{"compound": "Pb in Ir at 745 °C and −0.3 GPa", "method": "VASP (PBE)", "remark": "positive pressure is hydrostatic tension", "binding energy of the solute–vacancy pair [eV]": 0.645, "solute relaxation volume Ω_rel [Å3]": 7.63, "jump attempt frequency [THz]": 1.92, "log₁₀ D_solute (cm²/s)": -17.27}